DFT (PBEsol) predicts that Pd has a bulk modulus of 205 GPa. As measured, Pd (Fm-3m) has a bulk modulus of 181 GPa (fcc).
DFT (PBEsol) predicts that Cu3Sc2AlO6 in C2/m has a bulk modulus of 157 GPa.